DFT results

At the HSE06 level, CsAuS2 [P4/mbm] shows a theoretical least direct gap of 2.46 eV.
According to r2SCAN, Ti6IrSb [Pm-3] has a density of 7.55 g/cm³, an energy above competing phases of 16 meV/atom, a cohesive energy of 5.23 eV/atom and a states at Fermi level of 1.18 per eV per atom.
At the PBEsol, quasi-harmonic to first order level, Mg3ZrHg5 [I4mm] shows a mean linear thermal expansion at 300 K by PBEsol of 22.2 10⁻⁶/K, a mean Grüneisen parameter at 300 K by PBEsol of 2.19 and a thermal pressure coefficient at 300 K by PBEsol of 4.33 MPa/K.
At the r2SCAN level, YPtIn2 [Cmcm] shows a net magnetic moment of 0.00 μB/atom.
At the HSE06 level, Cs2InF5 [P4/mmm] shows a theoretical band gap of 7.09 eV.
At the r2SCAN level, NbCoSi [Pnma] shows a formation energy of -0.69 eV/atom.
In experiments on Te2SeO7 (Pmn21), the density is 4.85 g/cm³ (X-ray diffraction). At the r²SCAN+D4 level, Te2SeO7 [P-1] shows a density of 4.67 g/cm³ and an energy above competing phases of 103 meV/atom.
At the r2SCAN level, La2HgThO6 [P63/mmc] shows a formation energy of -3.23 eV/atom.
According to r2SCAN, Mo6Be2C7 [R-3m] has a mean linear thermal expansion at 300 K in the full quasi-harmonic approximation by r2SCAN of 4.4 10⁻⁶/K and a share of the other modes' expansion at 300 K that stiffening modes cancel, by r2SCAN of 0.0 %.
According to HSE06, calcium peroxide [I4/mmm] (remark: without LO-TO splitting) has a highest zone-center phonon frequency of 965 cm-1.
According to DD-r²SCANH, KAlS2 [Pna21] has a theoretical band gap of 5.97 eV.
At the r2SCAN level, SbAsF6 [Pm] shows a formation energy of -2.37 eV/atom.
According to r2SCAN, Sc3Mg2In [P-3m1] has a volume of 22.6 Å³/atom.
At the r2SCAN level, Na4ZnP2 [R-3m] shows an electronic permittivity of 5.00.
At the r2SCAN level, CaHg2Cd3 [P6/mmm] shows a formation energy of -0.21 eV/atom.
At the r2SCAN level, CaIn2P2 [P-6m2] (spin-unpolarized) shows a theoretical band gap of 0.49 eV.